Relaxed structures from a DFT study of interstitial Cl at the perfect screw dislocation in Si (Fd-3m)

They can include metastable forms and reference structures, such as a clean host or a free molecule. Learned potentials proposed many of the starting structures, and made any amorphous part.

The defect in the dipole's cell (ClSi576, charge +1), relaxed in r2SCAN:
577
Lattice="20.3435 -18.8596 1.9249 19.8426 18.8596 -1.9245 0 0 15.3992" pbc="T T T"
Si 28.89 9.813 -0.955
Si 13.284 8.968 -0.695
Si 26.658 9.068 -0.736
Si 13.278 6.611 -0.63
Si 15.504 9.771 -0.552
Si 24.412 13.011 -0.576
Si 17.762 5.875 -0.462
Si 24.44 5.921 -0.532
Si 19.98 6.683 -0.452
Si 19.973 9.039 -0.493
Si 22.194 9.845 -0.536
Si 15.506 12.128 -0.519
Si 22.19 12.203 -0.484
Si 17.723 12.933 -0.444
Si 17.789 3.521 -0.323
Si 17.704 15.288 -0.311
Si 19.915 16.105 -0.29
Si 13.567 -0.455 0.046
Si 15.731 0.362 -0.033
Si 32.5 0.362 -0.017
Si 39.058 0.388 0.004
Si 19.848 18.456 -0.047
Si 5.598 0.44 0.081
Si 24.637 -3.507 0.395
Si 13.502 -2.813 0.358
Si 5.487 2.784 0.358
Si 34.542 3.485 0.404
Si 26.857 -2.701 0.549
Si 11.318 -3.703 0.643
Si 28.732 0.58 0.611
Si 32.32 2.687 0.553
Si 7.719 3.506 0.607
Si 11.306 -6.022 0.718
Si 7.711 5.88 0.702
Si 29.144 -6.676 0.842
Si 30.012 6.673 0.851
Si 30.021 9.033 0.923
Si 9.055 -6.687 1.044
Si 9.926 6.646 1.049
Si 9.927 9.009 0.97
Si 31.371 -5.943 1.202
Si 27.759 6.013 1.175
Si 12.166 9.741 1.196
Si 25.543 9.853 1.233
Si 31.382 -3.582 1.315
Si 12.204 2.676 1.348
Si 27.741 3.694 1.276
Si 14.41 5.841 1.341
Si 25.544 12.217 1.298
Si 6.765 -2.665 1.378
Si 16.632 6.643 1.438
Si 23.321 6.708 1.401
Si 16.628 8.999 1.388
Si 23.317 9.065 1.371
Si 18.847 9.805 1.431
Si 14.388 12.902 1.399
Si 4.546 -3.486 1.499
Si 33.602 -2.81 1.545
Si 25.558 2.791 1.538
Si 14.425 3.484 1.488
Si 21.101 5.904 1.48
Si 18.842 12.16 1.474
Si 21.059 12.967 1.464
Si 10.286 -0.551 1.602
Si 18.911 2.735 1.635
Si 21.122 3.548 1.611
Si 21.033 15.321 1.604
Si 25.484 0.43 1.847
Si 33.561 -0.467 1.886
Si 16.776 -0.432 1.949
Si 23.321 -0.384 1.919
Si 2.196 0.417 1.905
Si 12.405 0.352 1.881
Si 18.98 0.385 1.894
Si 35.758 0.365 1.938
Si 6.679 -0.34 2.026
Si 19.161 -16.121 2.181
Si 21.372 -15.305 2.201
Si 21.272 -3.542 2.207
Si 16.829 -2.785 2.182
Si 21.349 -12.951 2.332
Si 19.087 -6.701 2.337
Si 21.305 -5.895 2.347
Si 14.618 -3.59 2.288
Si 23.481 -2.725 2.254
Si 35.673 2.71 2.275
Si 4.363 3.573 2.284
Si 16.888 -12.215 2.376
Si 23.568 -12.149 2.407
Si 16.877 -9.858 2.424
Si 23.565 -9.791 2.439
Si 19.099 -9.056 2.381
Si 14.631 -5.944 2.419
Si 14.665 -13.014 2.471
Si 25.787 -6.63 2.513
Si 10.154 -2.774 2.51
Si 12.414 -9.09 2.623
Si 25.785 -8.986 2.577
Si 12.417 -6.741 2.63
Si 28.037 -3.496 2.585
Si 31.149 3.506 2.589
Si 28.025 -5.866 2.703
Si 8.814 2.865 2.654
Si 31.151 5.868 2.707
Si 8.712 0.56 2.931
Si 28.891 9.833 2.902
Si 7.935 -5.867 3.035
Si 28.734 0.625 3.019
Si 11.06 5.843 3.042
Si 32.521 -6.773 3.12
Si 28.894 2.934 3.143
Si 26.656 9.091 3.141
Si 7.947 -3.498 3.154
Si 30.246 -2.771 3.22
Si 11.062 3.478 3.182
Si 13.288 6.62 3.23
Si 26.647 6.74 3.151
Si 13.287 8.977 3.165
Si 24.431 5.938 3.326
Si 15.509 9.771 3.3
Si 22.191 9.838 3.312
Si 15.509 12.127 3.332
Si 24.409 13 3.264
Si 17.756 5.869 3.386
Si 19.975 6.677 3.395
Si 19.97 9.033 3.355
Si 22.188 12.196 3.363
Si 17.725 12.935 3.409
Si 34.727 -3.602 3.459
Si 3.398 -2.718 3.482
Si 15.562 2.699 3.473
Si 17.778 3.512 3.523
Si 24.439 3.584 3.453
Si 17.707 15.29 3.542
Si 36.936 -2.789 3.558
Si 22.23 2.771 3.56
Si 19.915 16.106 3.565
Si 3.244 -0.378 3.818
Si 36.908 -0.436 3.807
Si 26.702 -0.343 3.758
Si 15.604 0.356 3.826
Si 22.258 0.421 3.819
Si 39.105 0.386 3.846
Si 19.854 18.456 3.834
Si 13.379 -0.46 3.929
Si 20.078 -0.404 3.85
Si 5.409 0.435 3.896
Si 32.509 0.369 3.876
Si 22.496 -16.094 4.101
Si 18.044 -15.34 4.143
Si 17.945 -3.571 4.123
Si 20.154 -2.755 4.1
Si 24.627 -3.492 4.24
Si 13.49 -2.803 4.207
Si 30.396 -0.554 4.154
Si 5.474 2.793 4.209
Si 18.013 -12.984 4.279
Si 24.688 -12.933 4.334
Si 20.232 -12.179 4.268
Si 20.222 -9.822 4.308
Si 22.444 -9.019 4.349
Si 15.754 -6.725 4.332
Si 22.434 -6.661 4.297
Si 17.971 -5.925 4.255
Si 34.532 3.495 4.257
Si 13.542 -12.234 4.441
Si 15.759 -9.081 4.365
Si 24.656 -5.854 4.393
Si 26.845 -2.672 4.362
Si 32.311 2.692 4.402
Si 26.911 -12.154 4.505
Si 13.54 -9.882 4.503
Si 26.91 -9.799 4.517
Si 11.259 -3.525 4.457
Si 7.659 3.682 4.493
Si 11.266 -5.899 4.554
Si 7.67 6 4.567
Si 29.148 -6.693 4.688
Si 30.013 6.67 4.696
Si 29.14 -9.051 4.763
Si 9.931 9.017 4.818
Si 30.019 9.029 4.769
Si 9.051 -6.664 4.903
Si 9.923 6.66 4.893
Si 31.4 -6.029 5.013
Si 27.782 5.947 5.04
Si 31.416 -3.707 5.081
Si 27.77 3.594 5.136
Si 12.165 9.756 5.06
Si 25.527 9.881 5.09
Si 6.774 -2.697 5.199
Si 12.214 2.647 5.228
Si 14.41 5.829 5.197
Si 16.629 8.996 5.241
Si 23.31 9.071 5.225
Si 25.53 12.232 5.156
Si 14.39 12.903 5.249
Si 4.552 -3.503 5.338
Si 14.434 3.467 5.348
Si 21.092 5.91 5.332
Si 16.633 6.638 5.291
Si 23.308 6.715 5.256
Si 18.851 9.803 5.283
Si 18.847 12.16 5.325
Si 21.066 12.97 5.315
Si 33.6 -2.814 5.38
Si 25.558 2.801 5.381
Si 8.691 0.53 5.452
Si 18.901 2.738 5.484
Si 21.11 3.556 5.463
Si 21.044 15.326 5.454
Si 33.669 -0.456 5.703
Si 6.571 -0.373 5.732
Si 18.959 0.386 5.729
Si 25.595 0.45 5.654
Si 16.772 -0.434 5.757
Si 23.397 -0.374 5.754
Si 2.212 0.415 5.808
Si 35.835 0.363 5.774
Si 12.302 0.322 5.877
Si 19.174 -16.124 6.03
Si 21.384 -15.314 6.05
Si 16.822 -2.784 6.025
Si 14.613 -3.593 6.134
Si 21.276 -3.534 6.059
Si 23.487 -2.716 6.105
Si 35.683 2.703 6.111
Si 4.362 3.572 6.141
Si 21.357 -12.958 6.181
Si 16.888 -12.209 6.227
Si 19.1 -9.051 6.233
Si 19.089 -6.696 6.19
Si 21.308 -5.889 6.198
Si 14.666 -13.008 6.328
Si 23.575 -12.157 6.257
Si 16.879 -9.852 6.276
Si 23.565 -9.801 6.288
Si 14.632 -5.947 6.261
Si 12.408 -9.083 6.446
Si 25.791 -9.022 6.419
Si 12.409 -6.727 6.433
Si 25.781 -6.66 6.353
Si 28.002 -3.518 6.394
Si 8.822 2.753 6.361
Si 31.125 3.493 6.434
Si 28.008 -5.882 6.539
Si 10.165 -2.883 6.504
Si 30.371 -0.593 6.641
Si 31.137 5.862 6.556
Si 28.888 9.824 6.748
Si 10.267 -0.578 6.781
Si 7.918 -5.86 6.895
Si 30.248 -2.9 6.915
Si 11.043 5.844 6.886
Si 32.518 -6.756 6.985
Si 7.917 -3.496 7.034
Si 28.894 2.819 7.032
Si 11.03 3.476 7.005
Si 26.638 6.755 6.97
Si 13.284 8.968 7.014
Si 26.65 9.097 6.975
Si 13.279 6.611 7.077
Si 15.505 9.77 7.15
Si 24.413 13.01 7.13
Si 17.763 5.876 7.242
Si 24.43 5.939 7.172
Si 19.974 9.039 7.21
Si 22.195 9.845 7.169
Si 15.506 12.127 7.182
Si 22.19 12.203 7.22
Si 34.724 -3.603 7.295
Si 3.418 -2.721 7.327
Si 15.581 2.705 7.335
Si 24.437 3.585 7.3
Si 19.981 6.683 7.253
Si 17.724 12.932 7.259
Si 36.931 -2.788 7.41
Si 22.228 2.772 7.405
Si 17.79 3.522 7.382
Si 17.704 15.287 7.389
Si 19.915 16.104 7.412
Si 26.597 -0.384 7.648
Si 32.394 0.324 7.57
Si 22.26 0.419 7.64
Si 13.57 -0.452 7.749
Si 3.376 -0.378 7.685
Si 20.062 -0.403 7.688
Si 36.899 -0.437 7.673
Si 15.734 0.363 7.673
Si 39.081 0.388 7.706
Si 19.849 18.455 7.662
Si 5.6 0.44 7.783
Si 28.7 0.574 7.776
Si 20.149 -2.753 7.948
Si 22.495 -16.092 7.963
Si 18.049 -15.337 7.987
Si 17.939 -3.565 7.972
Si 18.017 -12.984 8.125
Si 20.235 -12.18 8.113
Si 22.432 -6.667 8.145
Si 17.965 -5.921 8.105
Si 24.624 -3.511 8.084
Si 13.504 -2.811 8.059
Si 5.488 2.784 8.059
Si 34.526 3.474 8.088
Si 24.691 -12.933 8.194
Si 20.223 -9.825 8.155
Si 15.753 -9.08 8.216
Si 22.443 -9.023 8.197
Si 15.746 -6.723 8.183
Si 24.653 -5.869 8.235
Si 26.841 -2.701 8.206
Si 32.306 2.65 8.21
Si 13.527 -12.224 8.289
Si 13.525 -9.86 8.35
Si 11.319 -3.7 8.344
Si 7.72 3.507 8.308
Si 26.906 -12.135 8.403
Si 26.907 -9.785 8.394
Si 11.307 -6.018 8.419
Si 7.711 5.882 8.403
Si 29.144 -6.689 8.528
Si 30.014 6.678 8.547
Si 29.144 -9.049 8.613
Si 30.022 9.035 8.622
Si 9.055 -6.679 8.746
Si 9.926 6.65 8.75
Si 9.926 9.014 8.67
Si 31.373 -5.957 8.859
Si 31.39 -3.603 8.906
Si 27.749 3.702 8.938
Si 27.76 6.019 8.869
Si 12.159 9.763 8.898
Si 12.204 2.677 9.05
Si 14.409 5.844 9.047
Si 25.544 9.856 8.95
Si 25.545 12.219 9.008
Si 6.765 -2.665 9.08
Si 16.631 6.645 9.141
Si 23.321 6.711 9.111
Si 16.627 9.001 9.091
Si 23.317 9.068 9.078
Si 18.847 9.806 9.134
Si 14.381 12.908 9.096
Si 4.547 -3.487 9.203
Si 33.597 -2.818 9.218
Si 25.565 2.803 9.221
Si 14.424 3.486 9.193
Si 21.103 5.905 9.186
Si 18.84 12.161 9.177
Si 21.057 12.968 9.167
Si 10.286 -0.55 9.303
Si 18.915 2.736 9.341
Si 21.125 3.549 9.321
Si 21.031 15.321 9.307
Si 33.536 -0.468 9.476
Si 25.487 0.441 9.51
Si 23.325 -0.381 9.613
Si 2.197 0.416 9.611
Si 12.404 0.353 9.583
Si 18.983 0.386 9.611
Si 35.741 0.363 9.595
Si 16.778 -0.432 9.658
Si 6.679 -0.34 9.729
Si 19.165 -16.121 9.881
Si 21.375 -15.305 9.903
Si 21.274 -3.541 9.906
Si 16.831 -2.785 9.886
Si 23.484 -2.723 9.949
Si 21.35 -12.951 10.033
Si 19.088 -6.701 10.037
Si 21.306 -5.895 10.046
Si 14.619 -3.589 9.99
Si 35.661 2.705 9.961
Si 4.364 3.574 9.985
Si 16.883 -12.219 10.073
Si 23.568 -12.151 10.107
Si 16.876 -9.861 10.123
Si 23.564 -9.794 10.138
Si 19.098 -9.057 10.08
Si 14.632 -5.943 10.12
Si 14.659 -13.022 10.164
Si 25.782 -6.638 10.206
Si 28.009 -3.522 10.243
Si 10.155 -2.773 10.212
Si 28.739 0.594 10.183
Si 31.155 3.49 10.245
Si 12.415 -9.087 10.323
Si 25.783 -8.991 10.274
Si 12.417 -6.74 10.33
Si 28.019 -5.884 10.387
Si 8.814 2.867 10.354
Si 31.152 5.854 10.395
Si 8.712 0.561 10.632
Si 28.894 9.827 10.604
Si 7.935 -5.865 10.739
Si 11.059 5.848 10.743
Si 32.506 -6.742 10.816
Si 30.249 -2.884 10.808
Si 28.918 2.852 10.757
Si 26.665 9.069 10.85
Si 7.947 -3.497 10.857
Si 11.061 3.482 10.882
Si 13.283 6.632 10.93
Si 26.666 6.709 10.864
Si 13.279 8.994 10.866
Si 24.442 5.929 11.029
Si 15.504 9.779 11
Si 22.191 9.839 11.016
Si 15.5 12.136 11.032
Si 24.408 13.002 10.969
Si 34.716 -3.595 11.145
Si 30.486 -0.58 11.113
Si 17.756 5.869 11.088
Si 19.975 6.678 11.099
Si 19.97 9.034 11.057
Si 22.187 12.196 11.066
Si 17.718 12.94 11.109
Si 3.396 -2.718 11.184
Si 15.563 2.697 11.174
Si 17.779 3.512 11.227
Si 24.463 3.574 11.155
Si 17.696 15.296 11.241
Si 36.926 -2.785 11.254
Si 22.251 2.767 11.264
Si 19.907 16.108 11.265
Si 26.79 -0.348 11.351
Si 3.244 -0.378 11.523
Si 36.865 -0.433 11.496
Si 15.602 0.355 11.53
Si 22.301 0.417 11.536
Si 32.55 0.383 11.501
Si 39.076 0.385 11.544
Si 19.836 18.458 11.532
Si 13.378 -0.461 11.631
Si 20.108 -0.403 11.561
Si 5.409 0.436 11.599
Si 22.497 -16.094 11.802
Si 18.036 -15.343 11.839
Si 17.952 -3.57 11.825
Si 20.163 -2.754 11.803
Si 24.64 -3.486 11.932
Si 13.49 -2.805 11.908
Si 5.475 2.794 11.91
Si 18.009 -12.986 11.977
Si 24.689 -12.932 12.035
Si 20.23 -12.179 11.967
Si 20.222 -9.822 12.007
Si 22.445 -9.018 12.049
Si 15.756 -6.727 12.032
Si 22.439 -6.658 11.996
Si 17.974 -5.925 11.956
Si 26.866 -2.667 12.037
Si 34.522 3.489 11.951
Si 13.54 -12.24 12.134
Si 15.758 -9.083 12.064
Si 24.664 -5.85 12.089
Si 32.293 2.695 12.084
Si 26.912 -12.15 12.206
Si 13.54 -9.887 12.201
Si 26.911 -9.794 12.217
Si 11.258 -3.527 12.158
Si 7.659 3.684 12.194
Si 11.266 -5.902 12.255
Si 7.671 6.004 12.268
Si 29.142 -6.681 12.387
Si 30.022 6.645 12.392
Si 29.141 -9.042 12.463
Si 9.929 9.026 12.52
Si 30.021 9.011 12.467
Si 9.052 -6.669 12.604
Si 9.923 6.667 12.594
Si 31.383 -5.981 12.716
Si 27.815 5.855 12.735
Si 31.403 -3.639 12.784
Si 27.834 3.466 12.846
Si 12.156 9.782 12.76
Si 25.531 9.871 12.789
Si 6.773 -2.696 12.9
Si 12.213 2.647 12.926
Si 14.409 5.83 12.892
Si 16.627 8.999 12.938
Si 23.314 9.065 12.925
Si 25.532 12.226 12.855
Si 4.552 -3.502 13.04
Si 14.432 3.468 13.045
Si 21.097 5.906 13.031
Si 16.63 6.64 12.989
Si 23.315 6.707 12.956
Si 18.848 9.805 12.981
Si 18.844 12.163 13.022
Si 14.382 12.912 12.953
Si 21.063 12.972 13.013
Si 33.601 -2.816 13.08
Cl 29.569 -0.01 13.098
Si 25.592 2.777 13.08
Si 8.691 0.531 13.152
Si 18.908 2.735 13.183
Si 21.12 3.551 13.162
Si 21.041 15.328 13.151
Si 25.737 0.434 13.342
Si 33.599 -0.468 13.401
Si 6.572 -0.373 13.433
Si 18.968 0.384 13.428
Si 16.778 -0.437 13.455
Si 23.494 -0.374 13.458
Si 2.199 0.416 13.506
Si 35.782 0.362 13.471
Si 12.298 0.322 13.575
Si 19.165 -16.125 13.727
Si 21.378 -15.314 13.748
Si 16.824 -2.786 13.724
Si 14.614 -3.596 13.834
Si 21.293 -3.53 13.759
Si 23.512 -2.716 13.808
Si 35.669 2.705 13.811
Si 4.36 3.573 13.84
Si 21.354 -12.958 13.88
Si 16.884 -12.212 13.926
Si 19.1 -9.051 13.933
Si 19.094 -6.694 13.89
Si 21.315 -5.887 13.898
Si 14.66 -13.013 14.024
Si 23.574 -12.155 13.957
Si 16.878 -9.855 13.976
Si 23.566 -9.799 13.988
Si 14.631 -5.95 13.96
Si 12.408 -9.092 14.145
Si 25.793 -9.016 14.12
Si 12.408 -6.734 14.132
Si 25.784 -6.653 14.056
Si 27.993 -3.501 14.111
Si 8.823 2.753 14.06
Si 28.01 -5.871 14.244
Si 10.164 -2.884 14.204
Si 31.129 3.472 14.158
Si 31.136 5.847 14.263
Si 10.265 -0.579 14.481
Si 7.918 -5.863 14.595
Si 11.042 5.844 14.583
Si 32.5 -6.718 14.695
Si 7.917 -3.498 14.733
Si 30.249 -2.944 14.691
Si 11.03 3.477 14.703
Si 26.656 6.715 14.653
Si 28.93 2.74 14.838
Si 34.714 -3.594 15.009
Si 3.415 -2.718 15.025
Si 15.58 2.703 15.029
Si 24.455 3.565 14.997
Si 36.923 -2.783 15.112
Si 30.429 -0.668 15.081
Si 22.24 2.765 15.101
Si 22.296 0.412 15.326
Si 3.373 -0.376 15.38
Si 20.085 -0.404 15.378
Si 26.684 -0.379 15.432
Si 36.866 -0.433 15.375
Si 20.155 -2.754 15.645
Si 22.491 -16.091 15.661
Si 18.041 -15.34 15.686
Si 17.943 -3.565 15.67
Si 18.013 -12.985 15.824
Si 20.232 -12.181 15.812
Si 22.435 -6.665 15.847
Si 17.966 -5.922 15.804
Si 24.691 -12.931 15.894
Si 20.223 -9.825 15.855
Si 15.752 -9.083 15.915
Si 22.444 -9.022 15.897
Si 15.746 -6.725 15.882
Si 24.658 -5.865 15.941
Si 13.527 -12.233 15.992
Si 13.524 -9.867 16.05
Si 26.906 -12.132 16.104
Si 26.908 -9.781 16.095
Si 29.144 -9.04 16.317
